Relaxed structures from a DFT study of these cases:
- a large monolayer island on the (10-10) surface of Co (P63/mmc); unreconstructed
- the step along [-12-10] on the (10-10) surface of Co (P63/mmc); unreconstructed, one layer high
- the step along [0001] on the (10-10) surface of Co (P63/mmc); unreconstructed, one layer high

They can include metastable forms, forms that only their symmetry keeps from distorting, and reference structures, such as a clean host or a free molecule. Many lattices were held, and may come from another functional.

A slab (30 Co atoms, net moment 49.2 μB), relaxed in PBEsol:
30
Lattice="3.9607 0 0 0 6.4924 0 0 0 24.3" pbc="T T F"
Co 0.99 6.014 6.206
Co 0.99 1.848 6.906
Co 2.971 0.454 7.08
Co 0.99 4.176 7.589
Co 2.971 2.789 7.849
Co 0.99 0.001 8.454
Co 2.971 5.076 8.608
Co 0.99 2.315 9.223
Co 2.971 0.932 9.472
Co 0.99 4.628 9.996
Co 2.971 3.236 10.276
Co 0.99 0.471 10.83
Co 2.971 5.562 11.055
Co 0.99 2.78 11.629
Co 2.971 1.392 11.893
Co 0.99 5.1 12.407
Co 2.971 3.713 12.671
Co 0.99 0.93 13.245
Co 2.971 6.021 13.47
Co 0.99 3.256 14.024
Co 2.971 1.865 14.304
Co 0.99 5.56 14.828
Co 2.971 4.178 15.077
Co 0.99 1.417 15.692
Co 2.971 6.491 15.846
Co 0.99 3.703 16.451
Co 2.971 2.316 16.711
Co 0.99 6.038 17.22
Co 2.971 4.644 17.394
Co 2.971 0.479 18.094

A slab (60 Co atoms, net moment 97.4 μB), relaxed in PBEsol:
60
Lattice="3.9607 0 0 0 8.8477 0 0 0 29.5" pbc="T T F"
Co 0.99 5.928 6.118
Co 2.971 4.642 6.476
Co 0.99 8.318 6.678
Co 2.971 6.985 6.992
Co 0.99 1.87 7.213
Co 2.971 0.517 7.551
Co 0.99 4.238 7.742
Co 2.971 2.871 8.122
Co 0.99 6.637 8.375
Co 2.971 5.274 8.753
Co 0.99 0.173 8.946
Co 2.971 7.668 9.345
Co 0.99 2.553 9.525
Co 2.971 1.194 9.923
Co 0.99 4.935 10.129
Co 2.971 3.571 10.507
Co 0.99 7.325 10.725
Co 2.971 5.96 11.113
Co 0.99 0.86 11.308
Co 2.971 8.349 11.704
Co 0.99 3.24 11.892
Co 2.971 1.883 12.288
Co 0.99 5.619 12.491
Co 2.971 4.258 12.876
Co 0.99 7.999 13.079
Co 2.971 6.638 13.471
Co 0.99 1.532 13.669
Co 2.971 0.174 14.062
Co 0.99 3.912 14.256
Co 2.971 2.555 14.65
Co 0.99 6.293 14.85
Co 2.971 4.935 15.244
Co 0.99 8.674 15.438
Co 2.971 7.316 15.831
Co 0.99 2.21 16.029
Co 2.971 0.849 16.421
Co 0.99 4.59 16.624
Co 2.971 3.228 17.009
Co 0.99 6.965 17.212
Co 2.971 5.607 17.608
Co 0.99 0.499 17.796
Co 2.971 7.988 18.192
Co 0.99 2.888 18.387
Co 2.971 1.522 18.775
Co 0.99 5.277 18.993
Co 2.971 3.913 19.371
Co 0.99 7.654 19.577
Co 2.971 6.295 19.975
Co 0.99 1.18 20.155
Co 2.971 8.675 20.554
Co 0.99 3.574 20.747
Co 2.971 2.21 21.125
Co 0.99 5.977 21.378
Co 2.971 4.61 21.758
Co 0.99 8.331 21.949
Co 2.971 6.978 22.287
Co 0.99 1.863 22.508
Co 2.971 0.529 22.822
Co 0.99 4.205 23.024
Co 2.971 2.919 23.382

A slab (42 Co atoms, net moment 68.7 μB), relaxed in PBEsol:
42
Lattice="3.9607 0 0 0 8.8477 0 0 0 24.2" pbc="T T F"
Co 0.99 7.794 6.128
Co 2.971 6.519 6.483
Co 0.99 1.345 6.684
Co 2.971 0.014 6.995
Co 0.99 3.741 7.224
Co 2.971 2.394 7.563
Co 0.99 6.107 7.755
Co 2.971 4.745 8.129
Co 0.99 8.506 8.381
Co 2.971 7.148 8.761
Co 0.99 2.04 8.956
Co 2.971 0.689 9.348
Co 0.99 4.417 9.535
Co 2.971 3.06 9.934
Co 0.99 6.797 10.136
Co 2.971 5.435 10.516
Co 0.99 0.342 10.731
Co 2.971 7.824 11.121
Co 0.99 2.727 11.318
Co 2.971 1.365 11.709
Co 0.99 5.105 11.903
Co 2.971 3.742 12.297
Co 0.99 7.482 12.491
Co 2.971 6.121 12.882
Co 0.99 1.024 13.079
Co 2.971 8.505 13.469
Co 0.99 3.412 13.684
Co 2.971 2.051 14.064
Co 0.99 5.788 14.266
Co 2.971 4.431 14.665
Co 0.99 8.158 14.852
Co 2.971 6.808 15.244
Co 0.99 1.699 15.439
Co 2.971 0.342 15.819
Co 0.99 4.103 16.071
Co 2.971 2.741 16.445
Co 0.99 6.454 16.637
Co 2.971 5.107 16.976
Co 0.99 8.834 17.205
Co 2.971 7.502 17.516
Co 0.99 2.329 17.717
Co 2.971 1.054 18.072

A slab (60 Co atoms, net moment 97.3 μB), relaxed in PBEsol:
60
Lattice="3.9607 0 0 0 8.8477 0 0 0 30.1" pbc="T T F"
Co 0.99 4.752 6.227
Co 0.99 7.13 6.706
Co 2.971 5.774 7.011
Co 0.99 0.66 7.277
Co 2.971 8.16 7.579
Co 0.99 3.055 7.779
Co 2.971 1.69 8.148
Co 0.99 5.447 8.415
Co 2.971 4.048 8.706
Co 0.99 7.817 8.976
Co 2.971 6.455 9.361
Co 0.99 1.345 9.56
Co 2.971 8.842 9.928
Co 0.99 3.725 10.127
Co 2.971 2.37 10.526
Co 0.99 6.115 10.749
Co 2.971 4.748 11.105
Co 0.99 8.503 11.324
Co 2.971 7.144 11.717
Co 0.99 2.039 11.913
Co 2.971 0.678 12.293
Co 0.99 4.416 12.499
Co 2.971 3.057 12.883
Co 0.99 6.8 13.097
Co 2.971 5.438 13.472
Co 0.99 0.335 13.676
Co 2.971 7.823 14.07
Co 0.99 2.719 14.267
Co 2.971 1.357 14.651
Co 0.99 5.103 14.857
Co 2.971 3.744 15.243
Co 0.99 7.491 15.449
Co 2.971 6.128 15.833
Co 0.99 1.024 16.03
Co 2.971 8.513 16.424
Co 0.99 3.409 16.628
Co 2.971 2.047 17.003
Co 0.99 5.791 17.217
Co 2.971 4.431 17.601
Co 0.99 8.17 17.807
Co 2.971 6.808 18.187
Co 0.99 1.703 18.383
Co 2.971 0.345 18.776
Co 0.99 4.1 18.995
Co 2.971 2.733 19.351
Co 0.99 6.478 19.574
Co 2.971 5.123 19.973
Co 0.99 0.006 20.172
Co 2.971 7.503 20.54
Co 0.99 2.392 20.739
Co 2.971 1.031 21.124
Co 0.99 4.8 21.394
Co 2.971 3.4 21.685
Co 0.99 7.158 21.952
Co 2.971 5.793 22.321
Co 0.99 0.687 22.521
Co 2.971 8.187 22.823
Co 0.99 3.074 23.089
Co 2.971 1.717 23.394
Co 2.971 4.095 23.873

A slab (42 Co atoms, net moment 68.6 μB), relaxed in PBEsol:
42
Lattice="3.9607 0 0 0 8.8477 0 0 0 24.8" pbc="T T F"
Co 0.99 6.624 6.225
Co 0.99 0.14 6.709
Co 2.971 7.631 7.018
Co 0.99 2.524 7.283
Co 2.971 1.174 7.579
Co 0.99 4.93 7.778
Co 2.971 3.556 8.149
Co 0.99 7.311 8.424
Co 2.971 5.914 8.718
Co 0.99 0.838 8.978
Co 2.971 8.324 9.364
Co 0.99 3.217 9.561
Co 2.971 1.863 9.929
Co 0.99 5.592 10.132
Co 2.971 4.237 10.528
Co 0.99 7.988 10.75
Co 2.971 6.617 11.107
Co 0.99 1.531 11.328
Co 2.971 0.169 11.711
Co 0.99 3.914 11.917
Co 2.971 2.554 12.299
Co 0.99 6.294 12.501
Co 2.971 4.934 12.883
Co 0.99 8.679 13.089
Co 2.971 7.317 13.472
Co 0.99 2.231 13.693
Co 2.971 0.86 14.05
Co 0.99 4.611 14.272
Co 2.971 3.255 14.668
Co 0.99 6.985 14.871
Co 2.971 5.631 15.239
Co 0.99 0.524 15.436
Co 2.971 8.01 15.822
Co 0.99 2.934 16.082
Co 2.971 1.536 16.376
Co 0.99 5.291 16.651
Co 2.971 3.917 17.022
Co 0.99 7.674 17.221
Co 2.971 6.323 17.517
Co 0.99 1.216 17.782
Co 2.971 8.708 18.091
Co 2.971 2.224 18.575

A slab (94 Co atoms, net moment 152.6 μB), relaxed in PBEsol:
94
Lattice="3.9607 0 0 0 13.6627 0 0 0 30.1" pbc="T T F"
Co 0.99 6.385 6.137
Co 0.99 8.815 6.49
Co 2.971 5.141 6.597
Co 2.971 7.515 6.913
Co 0.99 11.232 6.854
Co 0.99 13.657 7.225
Co 2.971 9.931 7.28
Co 0.99 2.427 7.568
Co 2.971 12.35 7.658
Co 0.99 4.829 7.891
Co 2.971 1.103 8.025
Co 0.99 7.279 8.325
Co 2.971 3.499 8.382
Co 0.99 9.7 8.694
Co 2.971 5.95 8.81
Co 0.99 12.125 9.068
Co 2.971 8.385 9.203
Co 0.99 0.883 9.439
Co 2.971 10.804 9.576
Co 0.99 3.302 9.813
Co 2.971 13.227 9.948
Co 0.99 5.727 10.213
Co 2.971 1.981 10.327
Co 0.99 8.155 10.611
Co 2.971 4.397 10.706
Co 0.99 10.581 10.986
Co 2.971 6.831 11.111
Co 0.99 13.005 11.359
Co 2.971 9.262 11.494
Co 0.99 1.767 11.733
Co 2.971 11.685 11.87
Co 0.99 4.19 12.115
Co 2.971 0.446 12.245
Co 0.99 6.61 12.507
Co 2.971 2.861 12.623
Co 0.99 9.037 12.895
Co 2.971 5.286 13.005
Co 0.99 11.456 13.272
Co 2.971 7.712 13.396
Co 0.99 0.217 13.646
Co 2.971 10.137 13.785
Co 0.99 2.642 14.025
Co 2.971 12.56 14.163
Co 0.99 5.067 14.408
Co 2.971 1.32 14.539
Co 0.99 7.495 14.8
Co 2.971 3.744 14.913
Co 0.99 9.919 15.187
Co 2.971 6.168 15.3
Co 0.99 12.343 15.561
Co 2.971 8.595 15.692
Co 0.99 1.103 15.937
Co 2.971 11.02 16.075
Co 0.99 3.526 16.315
Co 2.971 13.446 16.454
Co 0.99 5.951 16.704
Co 2.971 2.206 16.828
Co 0.99 8.377 17.095
Co 2.971 4.626 17.205
Co 0.99 10.802 17.477
Co 2.971 7.053 17.593
Co 0.99 13.217 17.855
Co 2.971 9.473 17.985
Co 0.99 1.978 18.23
Co 2.971 11.895 18.367
Co 0.99 4.401 18.606
Co 2.971 0.657 18.741
Co 0.99 6.832 18.989
Co 2.971 3.082 19.114
Co 0.99 9.266 19.394
Co 2.971 5.508 19.489
Co 0.99 11.681 19.773
Co 2.971 7.935 19.887
Co 0.99 0.436 20.152
Co 2.971 10.361 20.287
Co 0.99 2.859 20.524
Co 2.971 12.779 20.661
Co 0.99 5.278 20.897
Co 2.971 1.538 21.032
Co 0.99 7.713 21.29
Co 2.971 3.963 21.406
Co 0.99 10.163 21.718
Co 2.971 6.384 21.775
Co 0.99 12.56 22.075
Co 2.971 8.834 22.209
Co 0.99 1.313 22.442
Co 2.971 11.235 22.532
Co 0.99 3.731 22.82
Co 2.971 0.006 22.875
Co 2.971 2.43 23.246
Co 0.99 6.147 23.187
Co 0.99 8.522 23.503
Co 2.971 4.848 23.61
Co 2.971 7.277 23.963

A slab (68 Co atoms, net moment 111.3 μB), relaxed in PBEsol:
68
Lattice="3.9607 0 0 0 13.6627 0 0 0 25.1" pbc="T T F"
Co 0.99 8.463 6.124
Co 0.99 10.891 6.473
Co 2.971 7.219 6.581
Co 0.99 13.314 6.841
Co 2.971 9.596 6.897
Co 0.99 2.075 7.211
Co 2.971 12.012 7.261
Co 2.971 0.772 7.641
Co 0.99 4.513 7.552
Co 0.99 6.919 7.883
Co 2.971 3.193 8.006
Co 0.99 9.362 8.308
Co 2.971 5.586 8.367
Co 0.99 11.782 8.678
Co 2.971 8.037 8.798
Co 0.99 0.547 9.051
Co 2.971 10.466 9.187
Co 0.99 2.974 9.42
Co 2.971 12.887 9.556
Co 0.99 5.392 9.799
Co 2.971 1.652 9.929
Co 0.99 7.819 10.203
Co 2.971 4.069 10.307
Co 0.99 10.244 10.595
Co 2.971 6.49 10.692
Co 0.99 12.673 10.967
Co 2.971 8.918 11.1
Co 0.99 1.438 11.338
Co 2.971 11.349 11.475
Co 0.99 3.862 11.715
Co 2.971 0.111 11.848
Co 0.99 6.289 12.101
Co 2.971 2.537 12.224
Co 0.99 8.705 12.5
Co 2.971 4.958 12.6
Co 0.99 11.126 12.876
Co 2.971 7.374 12.999
Co 0.99 13.552 13.252
Co 2.971 9.801 13.385
Co 0.99 2.314 13.625
Co 2.971 12.224 13.762
Co 0.99 4.744 14
Co 2.971 0.99 14.133
Co 0.99 7.173 14.408
Co 2.971 3.419 14.505
Co 0.99 9.594 14.793
Co 2.971 5.844 14.897
Co 0.99 12.011 15.171
Co 2.971 8.271 15.301
Co 0.99 0.776 15.544
Co 2.971 10.688 15.68
Co 0.99 3.197 15.913
Co 2.971 13.116 16.049
Co 0.99 5.626 16.302
Co 2.971 1.881 16.422
Co 0.99 8.076 16.733
Co 2.971 4.3 16.792
Co 0.99 10.469 17.094
Co 2.971 6.743 17.217
Co 2.971 9.15 17.548
Co 0.99 12.891 17.459
Co 0.99 1.651 17.839
Co 2.971 11.588 17.889
Co 0.99 4.066 18.203
Co 2.971 0.349 18.259
Co 0.99 6.444 18.519
Co 2.971 2.771 18.627
Co 2.971 5.2 18.976

A slab (94 Co atoms, net moment 152.5 μB), relaxed in PBEsol:
94
Lattice="3.9607 0 0 0 13.6627 0 0 0 30.4" pbc="T T F"
Co 0.99 5.185 6.176
Co 0.99 7.592 6.456
Co 0.99 10.006 6.82
Co 2.971 6.263 6.874
Co 2.971 8.695 7.237
Co 0.99 12.433 7.193
Co 0.99 1.209 7.571
Co 2.971 11.121 7.616
Co 0.99 3.63 7.87
Co 2.971 13.55 7.99
Co 0.99 6.063 8.302
Co 2.971 2.303 8.36
Co 2.971 4.692 8.712
Co 0.99 8.482 8.656
Co 0.99 10.903 9.033
Co 2.971 7.15 9.157
Co 0.99 13.325 9.403
Co 2.971 9.575 9.531
Co 0.99 2.08 9.791
Co 2.971 12.006 9.907
Co 0.99 4.503 10.16
Co 2.971 0.767 10.285
Co 0.99 6.939 10.574
Co 2.971 3.182 10.67
Co 2.971 5.602 11.045
Co 0.99 9.366 10.95
Co 0.99 11.793 11.321
Co 2.971 8.042 11.45
Co 0.99 0.555 11.698
Co 2.971 10.469 11.826
Co 0.99 2.98 12.082
Co 2.971 12.893 12.204
Co 0.99 5.4 12.46
Co 2.971 1.655 12.582
Co 0.99 7.825 12.853
Co 2.971 4.078 12.964
Co 0.99 10.25 13.233
Co 2.971 6.5 13.348
Co 0.99 12.671 13.611
Co 2.971 8.925 13.739
Co 0.99 1.432 13.987
Co 2.971 11.35 14.123
Co 0.99 3.855 14.369
Co 2.971 0.106 14.499
Co 0.99 6.282 14.754
Co 2.971 2.532 14.876
Co 0.99 8.705 15.142
Co 2.971 4.957 15.258
Co 0.99 11.131 15.524
Co 2.971 7.381 15.646
Co 0.99 13.557 15.901
Co 2.971 9.808 16.031
Co 0.99 2.313 16.277
Co 2.971 12.231 16.413
Co 0.99 4.738 16.661
Co 2.971 0.992 16.789
Co 0.99 7.163 17.052
Co 2.971 3.413 17.167
Co 0.99 9.585 17.436
Co 2.971 5.837 17.547
Co 0.99 12.008 17.818
Co 2.971 8.262 17.94
Co 0.99 0.77 18.196
Co 2.971 10.683 18.318
Co 0.99 3.194 18.574
Co 2.971 13.108 18.702
Co 0.99 5.621 18.95
Co 2.971 1.87 19.079
Co 2.971 4.297 19.45
Co 0.99 8.061 19.355
Co 0.99 10.481 19.73
Co 2.971 6.723 19.826
Co 0.99 12.896 20.115
Co 2.971 9.16 20.24
Co 0.99 1.657 20.493
Co 2.971 11.583 20.609
Co 0.99 4.088 20.869
Co 2.971 0.337 20.997
Co 0.99 6.512 21.243
Co 2.971 2.76 21.367
Co 2.971 5.181 21.744
Co 0.99 8.971 21.688
Co 0.99 11.36 22.04
Co 2.971 7.6 22.098
Co 0.99 0.113 22.41
Co 2.971 10.033 22.53
Co 0.99 2.542 22.784
Co 2.971 12.454 22.829
Co 2.971 1.229 23.207
Co 0.99 4.967 23.163
Co 0.99 7.4 23.526
Co 2.971 3.657 23.58
Co 2.971 6.071 23.944
Co 2.971 8.478 24.224

A slab (68 Co atoms, net moment 111.2 μB), relaxed in PBEsol:
68
Lattice="3.9607 0 0 0 13.6627 0 0 0 25.5" pbc="T T F"
Co 0.99 7.3 6.214
Co 0.99 9.695 6.498
Co 2.971 8.376 6.915
Co 0.99 12.108 6.856
Co 0.99 0.871 7.224
Co 2.971 10.804 7.275
Co 0.99 3.306 7.605
Co 2.971 13.225 7.649
Co 0.99 5.736 7.904
Co 2.971 1.988 8.021
Co 0.99 8.171 8.344
Co 2.971 4.405 8.391
Co 2.971 6.799 8.744
Co 0.99 10.586 8.696
Co 0.99 13.004 9.069
Co 2.971 9.258 9.2
Co 0.99 1.758 9.437
Co 2.971 11.678 9.564
Co 0.99 4.183 9.823
Co 2.971 0.442 9.943
Co 0.99 6.6 10.192
Co 2.971 2.861 10.308
Co 0.99 9.036 10.613
Co 2.971 5.281 10.7
Co 0.99 11.458 10.983
Co 2.971 7.7 11.082
Co 0.99 0.22 11.36
Co 2.971 10.136 11.493
Co 0.99 2.649 11.721
Co 2.971 12.561 11.86
Co 0.99 5.078 12.116
Co 2.971 1.324 12.233
Co 0.99 7.494 12.498
Co 2.971 3.748 12.601
Co 0.99 9.915 12.899
Co 2.971 6.168 13.002
Co 0.99 12.339 13.267
Co 2.971 8.585 13.384
Co 0.99 1.102 13.64
Co 2.971 11.014 13.779
Co 0.99 3.527 14.007
Co 2.971 13.443 14.14
Co 0.99 5.963 14.418
Co 2.971 2.205 14.517
Co 0.99 8.382 14.8
Co 2.971 4.626 14.887
Co 0.99 10.802 15.192
Co 2.971 7.062 15.308
Co 0.99 13.22 15.557
Co 2.971 9.479 15.677
Co 0.99 1.985 15.936
Co 2.971 11.905 16.063
Co 0.99 4.404 16.3
Co 2.971 0.659 16.431
Co 2.971 3.077 16.804
Co 0.99 6.863 16.756
Co 0.99 9.258 17.109
Co 2.971 5.492 17.156
Co 0.99 11.675 17.479
Co 2.971 7.927 17.596
Co 0.99 0.438 17.851
Co 2.971 10.357 17.895
Co 0.99 2.858 18.225
Co 2.971 12.792 18.276
Co 2.971 1.555 18.644
Co 0.99 5.287 18.585
Co 2.971 3.968 19.002
Co 2.971 6.363 19.286
